Simulation summary

Formula, Symmetry, Method, Remark, Result
Tb3Ni4As4, Immm, r2SCAN, −0.15 eV on another face, E_ads of CH3 (r2SCAN) 0.26 eV
AuO, P21/c, r2SCAN, -, calculated band gap Eg 0.30 eV